* triclinic C22H26Cl2N6Pd (P-1): r2SCAN+rVV10 zz component of the Cl electric-field-gradient tensor in its principal axis system 18.3 ×10²¹ V/m², quadrupole asymmetry parameter for chlorine 0.21, magnitude of e²qQ/h at the Cl site 36.1 MHz, maximum chlorine nuclear quadrupole resonance (NQR) frequency 18.2 MHz
* orthorhombic GaIn3La8 (Cmc21): r2SCAN zz component of the Ga electric-field-gradient tensor in its principal axis system 3.81 ×10²¹ V/m², quadrupole asymmetry parameter for gallium 0.47, magnitude of e²qQ/h at the Ga site 15.8 MHz, maximum gallium nuclear quadrupole resonance (NQR) frequency 8.17 MHz
* Au7ZnAl2 (I4/mmm): r2SCAN zz component of the Zn electric-field-gradient tensor in its principal axis system -0.27 ×10²¹ V/m², quadrupole asymmetry parameter for zinc 0.00, magnitude of e²qQ/h at the Zn site 0.788 MHz, maximum zinc nuclear quadrupole resonance (NQR) frequency 0.236 MHz, zz component of the Al electric-field-gradient tensor in its principal axis system 0.62 ×10²¹ V/m², quadrupole asymmetry parameter for aluminum 0.00
* tetragonal InLa2Rh5Si2 (P4/mbm): r2SCAN zz component of the La electric-field-gradient tensor in its principal axis system 20.7 ×10²¹ V/m², quadrupole asymmetry parameter for lanthanum 0.29, magnitude of e²qQ/h at the La site 103 MHz, maximum lanthanum nuclear quadrupole resonance (NQR) frequency 21.9 MHz, zz component of the In electric-field-gradient tensor in its principal axis system 7.38 ×10²¹ V/m², quadrupole asymmetry parameter for indium 0.00
* monoclinic NiO6SbZn2 (P21/m): r2SCAN+U zz component of the Ni electric-field-gradient tensor in its principal axis system -2.98 ×10²¹ V/m², quadrupole asymmetry parameter for nickel 0.92, magnitude of e²qQ/h at the Ni site 11.7 MHz, maximum nickel nuclear quadrupole resonance (NQR) frequency 6.60 MHz, zz component of the Sb electric-field-gradient tensor in its principal axis system 16.0 ×10²¹ V/m², quadrupole asymmetry parameter for antimony 0.56
* monoclinic AgGaGe2Se6 (Cc): r2SCAN+rVV10 zz component of the Ag electric-field-gradient tensor in its principal axis system 11.1 ×10²¹ V/m², quadrupole asymmetry parameter for silver 0.33, zz component of the Ga electric-field-gradient tensor in its principal axis system 1.53 ×10²¹ V/m², quadrupole asymmetry parameter for gallium 0.82, magnitude of e²qQ/h at the Ga site 6.34 MHz, maximum gallium nuclear quadrupole resonance (NQR) frequency 3.51 MHz
* rhombohedral BaF2Sr (R-3m): r2SCAN zz component of the Ba electric-field-gradient tensor in its principal axis system 16.0 ×10²¹ V/m², quadrupole asymmetry parameter for barium 0.00, magnitude of e²qQ/h at the Ba site 91.5 MHz, maximum barium nuclear quadrupole resonance (NQR) frequency 45.8 MHz, zz component of the Sr electric-field-gradient tensor in its principal axis system -7.23 ×10²¹ V/m², quadrupole asymmetry parameter for strontium 0.00
* BaRh2Sn2 (Fddd): r2SCAN zz component of the Ba electric-field-gradient tensor in its principal axis system -9.66 ×10²¹ V/m², quadrupole asymmetry parameter for barium 0.71, magnitude of e²qQ/h at the Ba site 55.1 MHz, maximum barium nuclear quadrupole resonance (NQR) frequency 29.8 MHz, zz component of the Rh electric-field-gradient tensor in its principal axis system -2.10 ×10²¹ V/m², quadrupole asymmetry parameter for rhodium 0.47
* monoclinic C2H8ClNS (P21/c): r2SCAN+rVV10 zz component of the N electric-field-gradient tensor in its principal axis system 2.08 ×10²¹ V/m², quadrupole asymmetry parameter for nitrogen 0.29, magnitude of e²qQ/h at the N site 1.03 MHz, maximum nitrogen nuclear quadrupole resonance (NQR) frequency 0.843 MHz, zz component of the S electric-field-gradient tensor in its principal axis system -23.2 ×10²¹ V/m², quadrupole asymmetry parameter for sulfur 0.71
* monoclinic CoTaTe3 (P21/m): r2SCAN+rVV10 zz component of the Co electric-field-gradient tensor in its principal axis system 2.07 ×10²¹ V/m², quadrupole asymmetry parameter for cobalt 0.55, magnitude of e²qQ/h at the Co site 21.0 MHz, maximum cobalt nuclear quadrupole resonance (NQR) frequency 4.36 MHz, zz component of the Ta electric-field-gradient tensor in its principal axis system -8.09 ×10²¹ V/m², quadrupole asymmetry parameter for tantalum 0.76
* monoclinic Au2Br6Cu (P21/c): r2SCAN+rVV10 zz component of the Cu electric-field-gradient tensor in its principal axis system -9.05 ×10²¹ V/m², quadrupole asymmetry parameter for copper 0.03, magnitude of e²qQ/h at the Cu site 48.1 MHz, maximum copper nuclear quadrupole resonance (NQR) frequency 24.1 MHz
* Y5Ir2Zn (I4/mcm): r2SCAN zz component of the Zn electric-field-gradient tensor in its principal axis system 0.86 ×10²¹ V/m², quadrupole asymmetry parameter for zinc 0.00, magnitude of e²qQ/h at the Zn site 2.54 MHz, maximum zinc nuclear quadrupole resonance (NQR) frequency 0.761 MHz
* tetragonal CoPO4 (cobalt(III) phosphate) (I-4): r2SCAN+U zz component of the O electric-field-gradient tensor in its principal axis system 9.15 ×10²¹ V/m², quadrupole asymmetry parameter for oxygen 0.20, magnitude of e²qQ/h at the O site 5.67 MHz, maximum oxygen nuclear quadrupole resonance (NQR) frequency 1.69 MHz
* orthorhombic Cd3O4Zn (Pmn21): r2SCAN zz component of the Zn electric-field-gradient tensor in its principal axis system 0.61 ×10²¹ V/m², quadrupole asymmetry parameter for zinc 0.12, magnitude of e²qQ/h at the Zn site 1.80 MHz, maximum zinc nuclear quadrupole resonance (NQR) frequency 0.537 MHz
* rhombohedral TlBiSe2 (thallium bismuth diselenide) (R-3m): r2SCAN+rVV10 zz component of the Se electric-field-gradient tensor in its principal axis system -0.48 ×10²¹ V/m², quadrupole asymmetry parameter for selenium 0.00
* orthorhombic O4Rb5Sc (Pmmn): r2SCAN zz component of the Sc electric-field-gradient tensor in its principal axis system 2.37 ×10²¹ V/m², quadrupole asymmetry parameter for scandium 0.31, magnitude of e²qQ/h at the Sc site 12.6 MHz, maximum scandium nuclear quadrupole resonance (NQR) frequency 2.67 MHz
* triclinic CaCr2O14P4 (P1): r2SCAN+U zz component of the Ca electric-field-gradient tensor in its principal axis system 2.83 ×10²¹ V/m², quadrupole asymmetry parameter for calcium 0.98, magnitude of e²qQ/h at the Ca site 2.79 MHz, maximum calcium nuclear quadrupole resonance (NQR) frequency 0.537 MHz
* rhombohedral Cl6RbTl2U (R3): r2SCAN+U zz component of the Rb electric-field-gradient tensor in its principal axis system 1.80 ×10²¹ V/m², quadrupole asymmetry parameter for rubidium 0.00, magnitude of e²qQ/h at the Rb site 5.82 MHz, maximum rubidium nuclear quadrupole resonance (NQR) frequency 2.91 MHz
* monoclinic NaNp2S6Tl3 (C2/m): r2SCAN+rVV10 zz component of the Na electric-field-gradient tensor in its principal axis system 0.69 ×10²¹ V/m², quadrupole asymmetry parameter for sodium 0.10, magnitude of e²qQ/h at the Na site 1.73 MHz, maximum sodium nuclear quadrupole resonance (NQR) frequency 0.868 MHz
* orthorhombic Ag5Al7Ba (Imm2): r2SCAN zz component of the Ba electric-field-gradient tensor in its principal axis system 2.04 ×10²¹ V/m², quadrupole asymmetry parameter for barium 0.84, magnitude of e²qQ/h at the Ba site 11.6 MHz, maximum barium nuclear quadrupole resonance (NQR) frequency 6.48 MHz
* tetragonal FeMoO6Ta (P42nm): r2SCAN+U zz component of the Fe electric-field-gradient tensor in its principal axis system 14.8 ×10²¹ V/m², quadrupole asymmetry parameter for iron 0.19, zz component of the Ta electric-field-gradient tensor in its principal axis system -23.9 ×10²¹ V/m², quadrupole asymmetry parameter for tantalum 0.77, magnitude of e²qQ/h at the Ta site 1830 MHz, maximum tantalum nuclear quadrupole resonance (NQR) frequency 368 MHz
* triclinic HIO6Sr2 (P1): r2SCAN zz component of the H electric-field-gradient tensor in its principal axis system 3.73 ×10²¹ V/m², quadrupole asymmetry parameter for hydrogen 0.04, magnitude of e²qQ/h at the H site 0.257 MHz, maximum hydrogen nuclear quadrupole resonance (NQR) frequency 0.196 MHz, zz component of the I electric-field-gradient tensor in its principal axis system 10.9 ×10²¹ V/m², quadrupole asymmetry parameter for iodine 0.23
* tetragonal BrFeO3Sr2 (P4/nmm): r2SCAN+U+rVV10 zz component of the Fe electric-field-gradient tensor in its principal axis system 3.37 ×10²¹ V/m², quadrupole asymmetry parameter for iron 0.00, zz component of the Br electric-field-gradient tensor in its principal axis system 1.48 ×10²¹ V/m², quadrupole asymmetry parameter for bromine 0.00, magnitude of e²qQ/h at the Br site 11.1 MHz, maximum bromine nuclear quadrupole resonance (NQR) frequency 5.54 MHz
* Ni2Pd6Au3 (P-1): r2SCAN zz component of the Ni electric-field-gradient tensor in its principal axis system -5.09 ×10²¹ V/m², quadrupole asymmetry parameter for nickel 0.44, magnitude of e²qQ/h at the Ni site 19.9 MHz, maximum nickel nuclear quadrupole resonance (NQR) frequency 10.3 MHz